Simulation summary

According to HSE06+D3(BJ), a sheet of WSeTe in C2/m, monoclinic (4 layers) has a workfunction of 4.68 eV.

At the HISS level, the (100) surface of BaAgCuSb2 in P4/nmm (9.4 Å film) shows a workfunction of 4.16 eV.

At the r²SCAN+D3(BJ) level, the (010) facet of W$_3$NbTa$_2$ in Cmmm, orthorhombic (13.6 Å film) shows a workfunction of 4.76 eV.

According to HSE, the (110) facet of ZnAgAu$_2$ in P4/mmm, tetragonal (8.5 Å film) has a workfunction of 4.53 eV.